| Formula | Space group | Case | Method | Calculated band gap [eV] |
|---|---|---|---|---|
| RhCo(1 0 1) surface | No. 123 | film 10.5 angstroms in thickness | HISS | 0.00 |